Simulation summary

Q: What does HSE06 on r2SCAN geometries give for an O atom (bonded to 3 Ga; 3.79 Å from the defect) at interstitial H (charge -1; as H on metal; nearest metals Ga at 1.8 Å, In at 2.0 Å, In at 2.1 Å, Ga at 3.0 Å and Ga at 3.6 Å) in amorphous In-Ga oxide (In:Ga = 1:2) (remark: such values missed their lab check; a learned potential made the glass; usually not the lowest form at this charge)?
A: The nuclear quadrupole coupling constant C_Q of ¹⁷O is 4.96 MHz.

Task: estimate the DFT (r2SCAN) result for an O atom (bonded to 2 In and 1 Ga at 1.85 to 2.20 Å) in amorphous InGaZnO_x (In/Ga/Zn molar ratio 3/2/1) (pristine, quenched model 7) (remark: such values missed their lab check; a learned potential made the glass).
Answer: nuclear quadrupole coupling constant C_Q of ¹⁷O -3.79 MHz and electric-field-gradient (EFG) asymmetry η 0.78

Q: What does DFT (r2SCAN) give for an O atom (bonded to 4 Zn; 3.15 Å from the defect) at interstitial H (charge +1; as a hydroxyl; nearest metals Zn at 2.6 Å, Zn at 2.6 Å, Zn at 2.7 Å, Zn at 3.1 Å and Ga at 3.4 Å) in amorphous Ga-Zn oxide (Ga:Zn = 1:5) (remark: such values missed their lab check; a learned potential made the glass; includes a lasting rearrangement of the glass; the sign means little, as η is near 1)?
A: The nuclear quadrupole coupling constant C_Q of ¹⁷O is -1.78 MHz and the electric-field-gradient (EFG) asymmetry η is 0.96.

Task: estimate the HSE06 on r2SCAN geometries result for an O atom (bonded to 1 In, 1 Ga and 1 Zn; 2.64 Å from the defect) at an O vacancy (charge 0; the missing O was bonded to 1 In, 1 Ga and 1 Zn; nearest metals Ga at 1.4 Å, Zn at 1.6 Å, In at 2.1 Å, Zn at 3.3 Å and Zn at 3.4 Å) in amorphous In-Ga-Zn oxide (In:Ga:Zn = 5:1:3) (remark: such values missed their lab check; a learned potential made the glass).
Answer: nuclear quadrupole coupling constant C_Q of ¹⁷O 4.24 MHz

Task: estimate the HSE06 on r2SCAN geometries result for an O atom (bonded to 2 In and 1 Ga; to 3 In and 1 Ga without the defect; 1.74 Å from the defect) at interstitial H (charge +1; as a hydroxyl; nearest metals Ga at 2.2 Å, Ga at 2.5 Å, In at 2.7 Å, In at 2.8 Å and Ga at 2.8 Å) in amorphous indium gallium oxide with an atomic In:Ga ratio of 2:1 (remark: such values missed their lab check; a learned potential made the glass).
Answer: nuclear quadrupole coupling constant C_Q of ¹⁷O 4.15 MHz

Task: estimate the LAK on r2SCAN geometries result for an O atom (bonded to 4 In; 3.96 Å from the defect) at interstitial H (charge -1; as a hydroxyl; nearest metals Zn at 2.4 Å, In at 2.5 Å, Zn at 2.7 Å, In at 2.8 Å and In at 3.0 Å) in amorphous InGaZnO_x (In/Ga/Zn molar ratio 4/1/1) (remark: such values missed their lab check; a learned potential made the glass; it may ionize in a larger cell; metals trap two of the electrons, and in HSE06 such forms are almost never as stable as charge +1).
Answer: nuclear quadrupole coupling constant C_Q of ¹⁷O -2.66 MHz

Task: estimate the LAK on r2SCAN geometries result for an O atom (bonded to 3 Ga; 3.91 Å from the defect) at an O vacancy holding one H (charge +1; as H on metal; the missing O was bonded to 3 Ga; nearest metals Ga at 1.7 Å, Ga at 1.9 Å, Ga at 2.3 Å, Ga at 3.0 Å and Ga at 3.7 Å) in amorphous Ga2O3 (remark: such values missed their lab check; a learned potential made the glass).
Answer: nuclear quadrupole coupling constant C_Q of ¹⁷O 4.29 MHz

Task: estimate the HSE06 on r2SCAN geometries result for an O atom (bonded to 2 In and 2 Zn; 3.87 Å from the defect) at interstitial H (charge +1; as a hydroxyl; nearest metals Ga at 2.4 Å, Zn at 2.5 Å, Ga at 2.7 Å, Zn at 2.8 Å and In at 2.9 Å) in amorphous InGaZnO_x (In/Ga/Zn molar ratio 1/1/2) (remark: such values missed their lab check; a learned potential made the glass).
Answer: nuclear quadrupole coupling constant C_Q of ¹⁷O 1.84 MHz

Q: What does LAK on r2SCAN geometries give for an O atom (bonded to 1 In and 3 Zn; 2.54 Å from the defect) at an O vacancy holding two H (charge +2; as one H on metal and a hydroxyl; the missing O was bonded to 2 In and 2 Zn; nearest metals In at 2.1 Å, In at 2.1 Å, Zn at 2.2 Å, Zn at 2.5 Å and Ga at 3.4 Å) in non-crystalline InGaZnO4 formed by cooling at 3 kelvin per picosecond (remark: such values missed their lab check; a learned potential made the glass)?
A: The nuclear quadrupole coupling constant C_Q of ¹⁷O is 2.73 MHz.

Task: estimate the LAK on r2SCAN geometries result for an O atom (bonded to 2 Ga and 1 Zn; 3.33 Å from the defect) at an O vacancy holding two H (charge +2; as one H on metal and a hydroxyl; the missing O was bonded to 2 Ga and 1 Zn; nearest metals Ga at 1.5 Å, Zn at 2.4 Å, Ga at 2.5 Å, Zn at 3.1 Å and Zn at 3.3 Å) in amorphous gallium zinc oxide with an atomic Ga:Zn ratio of 1:1 (remark: such values missed their lab check; a learned potential made the glass).
Answer: nuclear quadrupole coupling constant C_Q of ¹⁷O -4.00 MHz

Task: estimate the HSE06 on r2SCAN geometries result for an O atom (bonded to 3 Ga at 1.81 to 2.09 Å) in amorphous gallium zinc oxide with an atomic Ga:Zn ratio of 5:1 (pristine, quenched model 6) (remark: such values missed their lab check; a learned potential made the glass).
Answer: nuclear quadrupole coupling constant C_Q of ¹⁷O 4.09 MHz

Q: What does DFT (r2SCAN) give for an O atom (bonded to 4 In at 2.15 to 2.28 Å) in amorphous indium zinc oxide with an atomic In:Zn ratio of 2:1 (pristine, quenched model 7) (remark: such values missed their lab check; a learned potential made the glass)?
A: The nuclear quadrupole coupling constant C_Q of ¹⁷O is 2.28 MHz and the electric-field-gradient (EFG) asymmetry η is 0.41.

Task: estimate the DFT (r2SCAN) result for an O atom (bonded to 2 Ga and 1 Zn; 3.15 Å from the defect) at an O vacancy holding two H (charge 0; as two H on metals; the missing O was bonded to 2 In and 1 Ga; nearest metals Ga at 1.8 Å, In at 2.1 Å, In at 2.5 Å, Ga at 3.0 Å and Zn at 3.0 Å) in amorphous In-Ga-Zn oxide (In:Ga:Zn = 2:3:1) (remark: such values missed their lab check; a learned potential made the glass).
Answer: nuclear quadrupole coupling constant C_Q of ¹⁷O 5.88 MHz and electric-field-gradient (EFG) asymmetry η 0.37

Task: estimate the LAK on r2SCAN geometries result for an O atom (bonded to 3 Zn; to 1 In and 3 Zn without the defect; 1.48 Å from the defect) at an O vacancy holding two H (charge +2; as one H on metal and a hydroxyl; the missing O was bonded to 3 In and 1 Zn; nearest metals In at 2.0 Å, Zn at 2.3 Å, In at 2.4 Å, In at 2.8 Å and Zn at 2.8 Å) in amorphous InGaZnO_x (In/Ga/Zn molar ratio 2/1/3) (remark: such values missed their lab check; a learned potential made the glass; the sign means little, as η is near 1).
Answer: nuclear quadrupole coupling constant C_Q of ¹⁷O 2.84 MHz

Task: estimate the DFT (r2SCAN) result for an O atom (bonded to 1 In, 1 Ga and 1 Zn; to 1 In, 1 Ga and 2 Zn without the defect; 2.65 Å from the defect) at two interstitial H from a split H2 (charge 0; as one H on metal and a hydroxyl; the metals nearest to either H are Zn at 1.6 Å, Zn at 1.9 Å, Ga at 2.3 Å, Zn at 2.5 Å and In at 2.7 Å) in amorphous InGaZnO_x (In/Ga/Zn molar ratio 3/1/2) (remark: such values missed their lab check; a learned potential made the glass; includes a lasting rearrangement of the glass).
Answer: nuclear quadrupole coupling constant C_Q of ¹⁷O 5.21 MHz and electric-field-gradient (EFG) asymmetry η 0.64

Q: What does DFT (r2SCAN) give for an O atom (bonded to 1 In and 2 Ga; 3.74 Å from the defect) (the lower in coupling of 2 such) at interstitial H (charge +1; as a hydroxyl; nearest metals Ga at 2.4 Å, In at 2.5 Å, In at 2.5 Å, Zn at 2.7 Å and Ga at 2.9 Å) in amorphous InGaZnO_x (In/Ga/Zn molar ratio 1/3/2) (remark: such values missed their lab check; a learned potential made the glass)?
A: The nuclear quadrupole coupling constant C_Q of ¹⁷O is 4.29 MHz and the electric-field-gradient (EFG) asymmetry η is 0.67.

Q: What does LAK on r2SCAN geometries give for an O atom (bonded to 2 Ga and 1 Zn; 3.89 Å from the defect) at an O vacancy holding one H (charge +1; as H on metal; the missing O was bonded to 2 In, 1 Ga and 1 Zn; nearest metals Zn at 2.0 Å, In at 2.2 Å, In at 2.3 Å, Ga at 2.5 Å and In at 3.3 Å) in amorphous In-Ga-Zn oxide (In:Ga:Zn = 1:2:1) (remark: such values missed their lab check; a learned potential made the glass)?
A: The nuclear quadrupole coupling constant C_Q of ¹⁷O is 4.50 MHz.

Q: What does LAK on r2SCAN geometries give for an O atom (neighbours Zn at 1.97 Å (which has 4 O), Zn at 2.08 Å (5 O), In at 2.17 Å (6 O), Zn at 2.37 Å (4 O); 2.57 Å from the defect) at interstitial H (charge -1; as H on metal; nearest metals Zn at 1.6 Å, In at 1.8 Å, Zn at 2.3 Å, Zn at 3.3 Å and In at 3.4 Å) in amorphous In-Zn oxide (In:Zn = 1:2) (remark: such values missed their lab check; a learned potential made the glass; usually not the lowest form at this charge)?
A: The nuclear quadrupole coupling constant C_Q of ¹⁷O is -2.91 MHz and the electric-field-gradient (EFG) asymmetry η is 0.81.

Task: estimate the DFT (r2SCAN) result for an O atom (neighbours In at 2.11 Å (which has 5 O), In at 2.23 Å (5 O), In at 2.25 Å (6 O), In at 2.30 Å (6 O); 3.38 Å from the defect) at an O vacancy holding one H (charge +1; as H on metal; the missing O was bonded to 4 In; nearest metals In at 2.2 Å, In at 2.3 Å, In at 2.3 Å, In at 2.4 Å and In at 3.6 Å) in amorphous indium gallium oxide with an atomic In:Ga ratio of 3:1 (remark: such values missed their lab check; a learned potential made the glass).
Answer: nuclear quadrupole coupling constant C_Q of ¹⁷O -2.11 MHz and electric-field-gradient (EFG) asymmetry η 0.57

Task: estimate the LAK on r2SCAN geometries result for an O atom (bonded to 1 Ga and 2 Zn; to 1 Ga and 3 Zn without the defect; 3.80 Å from the defect) at interstitial H (charge -1; as a hydroxyl; nearest metals Zn at 2.5 Å, Zn at 2.5 Å, In at 2.7 Å, Zn at 2.7 Å and Zn at 2.8 Å) in amorphous InGaZnO_x (In/Ga/Zn molar ratio 1/1/4) (remark: such values missed their lab check; a learned potential made the glass; metals trap two of the electrons, and in HSE06 such forms are almost never as stable as charge +1; includes a lasting rearrangement of the glass).
Answer: nuclear quadrupole coupling constant C_Q of ¹⁷O -4.39 MHz

Q: What does HSE06 on r2SCAN geometries give for an O atom (bonded to 1 In, 1 Ga and 1 Zn; 2.75 Å from the defect) at an O vacancy holding one H (charge -1; as H on metal; the missing O was bonded to 1 In, 1 Ga and 2 Zn; nearest metals Zn at 1.9 Å, Zn at 2.0 Å, Ga at 2.2 Å, In at 2.2 Å and Ga at 3.4 Å) in amorphous In-Ga-Zn oxide (In:Ga:Zn = 1:4:1) (remark: such values missed their lab check; a learned potential made the glass; metals trap two of the electrons, and in HSE06 such forms are almost never as stable as charge +1; includes a lasting rearrangement of the glass)?
A: The nuclear quadrupole coupling constant C_Q of ¹⁷O is 4.59 MHz.

Task: estimate the HSE06 on r2SCAN geometries result for an O atom (bonded to 3 In and 1 Zn; 3.31 Å from the defect) at interstitial H (charge -1; as H on metal; nearest metals Zn at 1.6 Å, In at 1.9 Å, Ga at 3.4 Å, Zn at 3.5 Å and Zn at 3.5 Å) in amorphous In-Ga-Zn oxide (In:Ga:Zn = 2:1:2) (remark: such values missed their lab check; a learned potential made the glass; usually not the lowest form at this charge).
Answer: nuclear quadrupole coupling constant C_Q of ¹⁷O -2.89 MHz

Q: What does DFT (r2SCAN) give for an O atom (bonded to 3 Ga at 1.84 to 1.96 Å) in amorphous gallium zinc oxide with an atomic Ga:Zn ratio of 2:1 (pristine, quenched model 8) (remark: such values missed their lab check; a learned potential made the glass)?
A: The nuclear quadrupole coupling constant C_Q of ¹⁷O is 4.73 MHz and the electric-field-gradient (EFG) asymmetry η is 0.65.

Task: estimate the DFT (r2SCAN) result for an O atom (bonded to 1 In and 2 Ga; 1.72 Å from the defect) at an O vacancy (charge +2; the missing O was bonded to 2 In and 2 Ga; nearest metals Ga at 1.7 Å, Ga at 2.2 Å, In at 2.5 Å, In at 2.9 Å and Ga at 3.1 Å) in amorphous indium gallium oxide with an atomic In:Ga ratio of 1:5 (remark: such values missed their lab check; a learned potential made the glass; includes a lasting rearrangement of the glass).
Answer: nuclear quadrupole coupling constant C_Q of ¹⁷O 4.52 MHz and electric-field-gradient (EFG) asymmetry η 0.45